Computed values

compound	symmetry	method	remark	result
Zn6S3Te2Se	C2	r2SCAN	-	hole mass (harmonic mean over directions) 0.309 m_e; highest zone-centre vibration of the computed cell 291.3 cm⁻¹; energy of mixing from Zn2STe and Zn2SSe in the P-4m2 structure 3.926 meV/atom
LiAuO2	C2/m	PBEsol+D3(BJ)	doubtful	hole mass (harmonic mean over directions) 1.665 m_e
Cd2HgAsI3	Pm	r²SCAN+D3(BJ)	-	hole mass (harmonic mean over directions) 0.672 m_e
wolframite-type MgMoO4	P2/c	HSE06	doubtful	hole mass (harmonic mean over directions) 1.469 m_e
CdAt3	C2	WC	doubtful	hole mass (harmonic mean over directions) 1.025 m_e
Ag4TiTeS3	Cm	r2SCAN	doubtful	hole mass (harmonic mean over directions) 1.192 m_e
KMgAuSe2	P2/c	r2SCAN	doubtful	hole mass (harmonic mean over directions) 0.932 m_e
ScBiSe3	P21/m	r2SCAN	-	hole mass (harmonic mean over directions) 0.510 m_e
CsBeBr3	Cmc21	EV93	-	hole mass (harmonic mean over directions) 1.918 m_e
CsZnBiBr6	P312	SOGGA	doubtful	hole mass (harmonic mean over directions) 5.492 m_e
RbCs2OCl	P4/mbm	LDA (VWN)	-	hole mass (harmonic mean over directions) 0.994 m_e
VS2IBr	P-1	r²SCAN+D3(BJ)	doubtful	hole mass (harmonic mean over directions) 2.536 m_e
Ra2Mg4Se3S3	C2	MVS	-	hole mass (harmonic mean over directions) 0.513 m_e
rock-salt CsF	Fm-3m	r2SCAN	-	hole mass (harmonic mean over directions) 1.966 m_e
MgHfO3	Cmcm	r2SCAN	-	hole mass (harmonic mean over directions) 0.880 m_e
HfSnSSe3	Cm	optB86b-vdW	-	hole mass (harmonic mean over directions) 0.548 m_e